| Compound | Space group | Theory | Result |
|---|---|---|---|
| SrCuTeF | P4/nmm, tetragonal | DFT (r2SCAN) | average Bader volume of Sr 17.7 Å³; average Bader volume of Cu 15.1 Å³; average Bader volume of Te 35.4 Å³; average Bader volume of F 14.5 Å³ |
| C4H12Cl4N2Pt | Cmce, orthorhombic | r2SCAN+rVV10 | average net Bader charge per N atom -1.10 e; average net Bader charge per H atom 0.23 e; average net Bader charge per Pt atom 0.52 e; average net Bader charge per C atom 0.27 e; average net Bader charge per Cl atom -0.53 e |
| YBO3 (yttrium borate) | Pnma, orthorhombic | hybrid DFT (HSE06) | calculated direct band gap 6.67 eV; calculated band gap in the presence of spin-orbit coupling 6.67 eV |
| Ce2Ir7 | R-3m, rhombohedral | DFT (r2SCAN) | K0 234 GPa |
| K5SnBi3 | P21/c, monoclinic | r2SCAN+rVV10 | K 3p PDOS per atom integrated over occupied states 6.0; centre of gravity of the occupied K 3p states with respect to the top of the valence band -14.91 eV; Sn 5s PDOS per atom integrated over occupied states 1.4; centre of gravity of the occupied Sn 5s states with respect to the top of the valence band -7.16 eV; Sn 5p PDOS per atom integrated over occupied states 2.5; Bi 6s PDOS per atom integrated over occupied states 1.8 |
| MoRhPt6 | C2/m | DFT (r2SCAN) | Mo 4d PDOS per atom integrated over occupied states 5.0; EF-referenced center of mass of the occupied Mo 4d partial DOS -3.53 eV; Rh 4d PDOS per atom integrated over occupied states 8.3; EF-referenced center of mass of the occupied Rh 4d partial DOS -2.50 eV; Pt 5d PDOS per atom integrated over occupied states 8.9; EF-referenced center of mass of the occupied Pt 5d partial DOS -3.81 eV |
| Y4InC2S | P-6m2, hexagonal | DFT (r2SCAN) | Im ε_inter at ħω = 3 eV 5.3; Im ε_inter at ħω = 5 eV 6.7 |
| Ge2VBr6 | C2/m, monoclinic | r2SCAN+U+rVV10 shifted to the HSE06 gap | calculated optical absorption onset relative to Eg 0.61 eV; direct optical absorption onset E_onset at 10 μm⁻¹ 3.87 eV; linear absorption coefficient (direct transitions, 589 nm) 0.00 per μm; theoretical maximum power conversion efficiency of a 0.5 μm thick solar cell from direct absorption 4.0 % |
| Ti2VCo | P4/mmm, tetragonal | DFT (r2SCAN) | worst-axis ρ0λ 35.9 ×10⁻¹⁶ Ω m² |
| Ba3ZrIr2O9 | P63/mmc, hexagonal | DFT (r2SCAN) | worst-axis ρ0λ 789 ×10⁻¹⁶ Ω m² |
| Cu5Ag2 | I4/mmm, tetragonal | DFT (r2SCAN) | K0 137 GPa |
| C12H13CdCl2N5 | P-1, triclinic | r2SCAN + SOC | SOC-induced valence-band spin splitting 0.00 meV; valence-band spin-splitting strength αv 0.00 eV Å; conduction-band spin splitting 0.00 meV; conduction-band spin-splitting constant α 0.00 eV Å |